First-principles data

CaMoO4(101)/ZnO(10-10) was studied in r2SCAN+rVV10 with HSE06 band edges, where its VBM of the film relative to the substrate equals -1.16 eV and its CBM of the film relative to the substrate equals 1.13 eV.
P-4m2 HgCdTe2(001) [zincblende (100)] on P-4m2 CdZnTe2(001) [zincblende (100)], fit 2 was studied in r2SCAN+rVV10 with HSE06 band edges, where its VBM of the film relative to the substrate equals 0.122 eV and its CBM of the film relative to the substrate equals -0.974 eV.
Si(100)/NaN3(01-12) was studied in r2SCAN+rVV10 with HSE06 band edges, where its VBM of the film relative to the substrate equals 3.04 eV and its CBM of the film relative to the substrate equals -1.08 eV.
Fm-3m PbS(100) on Fddd Ag2SO4(001) was studied in r2SCAN+rVV10 with HSE06 band edges, where its VBM of the film relative to the substrate equals 1.69 eV and its CBM of the film relative to the substrate equals -1.03 eV.
Within r2SCAN+rVV10 with HSE06 band edges, P63/mmc MnTe(11-20) on P63mc CdS(11-20), fit 2 is found to have a VBM of the film relative to the substrate of 1.58 eV and a CBM of the film relative to the substrate of 0.458 eV.
BiTaO4(010)/Ba3V2O8(0001) was studied in r2SCAN+rVV10 with HSE06 band edges, where its VBM of the film relative to the substrate equals 0.202 eV and its CBM of the film relative to the substrate equals -0.926 eV.
Within r2SCAN+rVV10 with HSE06 band edges, PbBrF(001)/Ca4Sb2O(001) is found to have a VBM of the film relative to the substrate of -2.94 eV and a CBM of the film relative to the substrate of -1.04 eV.
K2Te(111)/MoSe2(0001) was studied in r2SCAN+rVV10 with HSE06 band edges, where its VBM of the film relative to the substrate equals 0.571 eV and its CBM of the film relative to the substrate equals 1.95 eV.